At the PBEsol level, the (010) facet of ordered Sn0.5Ge0.5Se0.5Te0.5 (Cm, #8) (4.2 Å thick film) shows an electron affinity of 3.93 eV.
According to optB88-vdW, the (100) facet of Cd2SnF6 (I4/mmm, #139) (5.9 Å thick film) has an electron affinity of 4.40 eV.
According to r2SCAN+rVV10, a sheet of In6Se5S (Cm) (2 layers) (remark: doubtful) has an electron affinity of 4.49 eV.
At the PBE+D3(BJ)+SOC level, a sheet of InS (P63/mmc) (2 layers) shows an electron affinity of 4.74 eV.
According to PBEsol, the (11-20) facet of La2SbBi (R-3m, #166) (4.6 Å thick film) has an electron affinity of 3.19 eV.
At the PBE+D3(BJ) level, the (100) facet of ordered ZnS0.4Se0.6 (I-4m2, #119) (8.0 Å thick film) shows an electron affinity of 3.81 eV.
When TiO2 (rutile, P42/mnm) is measured, the electron affinity is 4 eV (single crystal, vacuum-reduced n-type, derived using Au work function 4.9 eV, Au Schottky barrier height). According to LDA, the (001) surface of rutile TiO2 (P42/mnm) (8.8 Å film) has an electron affinity of 4.15 eV.
At the PBEsol level, the (100) facet of In3PAsSb (Imm2, #44) (8.9 Å thick film) shows an electron affinity of 4.10 eV.